Computed values

Al6CuIrTi (P4mm), neutral Ti_Ir, 36-atom supercell, elemental reference states by PET-OMAD-S (machine-learned potential) => defect formation energy 2.89 eV
TiHfGe (P4/nmm), neutral Ge_Ti, 24-atom supercell, elemental reference states by r²SCAN => defect formation energy 0.52 eV
ordered Sn0.375Ge0.25Si0.375 (P3m1), neutral Ge_i, 32-atom supercell, elemental reference states by vdW-DF3-opt1 (remark: doubtful: it includes the strain energy of another functional's geometry) => defect formation energy 2.50 eV
HgCuAgGeTe4 (I-4), neutral V_Ag, 32-atom supercell, elemental reference states by r²SCAN => defect formation energy 0.47 eV
Pd8As2P (P-1), neutral V_As, 33-atom supercell, elemental reference states by r²SCAN => defect formation energy 1.84 eV
ordered In0.875Ga0.125Se0.5S0.5 (P1), neutral V_In (site 3 of 7), 32-atom supercell, elemental reference states by rVV10 (remark: doubtful) => defect formation energy 2.29 eV
NaAlSe2 (C2/m), neutral Se vacancy (4-fold site), 32-atom cell, from the pure elements by r²SCAN => defect formation energy 3.43 eV
HfIn2MgO6 (R3), neutral V_In (site 1 of 2), 40-atom supercell, elemental reference states by r²SCAN => defect formation energy 8.43 eV
In3GaP4 (P-4m2), neutral In vacancy (site 1 of 2), 32-atom cell, from the pure elements by LDA (remark: doubtful: it includes the strain energy of another functional's geometry) => defect formation energy 4.35 eV
Cr2Ba3S6 (R-3c), neutral V_Cr (site 2 of 2), 44-atom supercell, elemental reference states by PET-OMat-S (machine-learned potential) (remark: not the ground state) => defect formation energy 3.49 eV
NpAl3 (Pm-3m), neutral B interstitial, 32-atom cell, Al-rich by r²SCAN (remark: not the ground state; doubtful: it includes the strain energy of another functional's geometry) => defect formation energy -0.12 eV
ordered In0.5Ga0.5P0.5Sb0.5 (I2_12_12_1), neutral In_P, 32-atom supercell, elemental reference states by PET-OMAD-S (machine-learned potential) => defect formation energy 1.84 eV
PtSnSSe3 (P3m1), neutral V_Sn, 24-atom supercell, elemental reference states by rev-vdW-DF2 => defect formation energy 3.67 eV
Sn4GeTe5 (C2/m), neutral Li interstitial, 30-atom cell, from the pure elements by GGA-PBEsol => defect formation energy -0.27 eV
RuMnYC2 (I-4m2), neutral V_Mn, 25-atom supercell, elemental reference states by LDA (remark: doubtful: it includes the strain energy of another functional's geometry) => defect formation energy 0.86 eV
Zr4InC2S (P-6m2), neutral C vacancy, 32-atom cell, from the pure elements by r2SCAN+SOC (remark: doubtful: it includes the strain energy of another functional's geometry) => defect formation energy 3.55 eV